DFT results

We ran optB88-vdW//r2SCAN+rVV10 on the reaction [C4H4N]* + Mo(CO)6 → [C4H4N]Mo(CO)5* + CO at a full inhibitor layer of pyrrole (bound by pyrrole → C4H4N* + ½ H2; 3.9 per nm²) on TiN(100) (clean surface) (1.78 nm² cell) (remark: not checked against measurements; an unconfirmed saddle) and found that its TS energy relative to separated reactants is 0.51 eV and its activation barrier from the adsorbed state is 1.21 eV.
When the reaction O-H* + Hf(NMe2)4 → O-Hf(NMe2)3* + HNMe2 (Hf(NMe2)4 = tetrakis(dimethylamido)hafnium) at a full inhibitor layer of butanoic acid (bound by nPrCOOH + OH* → C4H7O2* + H2O; 5.0 per nm²), less one molecule per cell, on OH-terminated amorphous HfO$_{2}$ (6.7 OH nm⁻²) (1.19 nm² cell) is calculated with r2SCAN+rVV10 (remark: not checked against measurements; a surface atom is drawn up, over an unknown barrier; an unconfirmed saddle; one patch of a glass that a learned potential made; the top may be a constrained point on the way into the layer), the TS energy relative to separated reactants is 0.42 eV, the activation barrier from the adsorbed state is 1.28 eV and the ΔE$_{TS}$, inhibited minus uninhibited surface, each at its best site is 2.48 eV.
When the reaction Ru(tmm)(CO)3 → Ru(tmm)(CO)2* + CO* (Ru(tmm)(CO)3 = tricarbonyl(trimethylenemethane)ruthenium) at a full inhibitor layer of diethyl disulfide (bound by Et2S2 → 2 C2H5S*; 2.5 per nm²), less one molecule per cell, on clean Ru(0001) (1.57 nm² cell) is calculated with optB88-vdW//r2SCAN+rVV10 (remark: not checked against measurements; from a constrained structure, not a true saddle; the inhibitors move aside, over an unknown barrier), the TS energy relative to separated reactants is -2.71 eV and the ΔE$_{TS}$, inhibited minus uninhibited surface, each at its best site is 0.44 eV.
When the reaction Ru(tmm)(CO)3 → Ru(tmm)(CO)2* + CO* (Ru(tmm)(CO)3 = tricarbonyl(trimethylenemethane)ruthenium) on O-precovered W(110) (θ = 0.5 ML, threefold hollows, 2×1 structure) (1.13 nm² cell) is calculated with r2SCAN+rVV10 (remark: this method missed its lab check on barriers; a lower path may exist; the saddle may be that of another motion), the TS energy relative to separated reactants is -0.91 eV.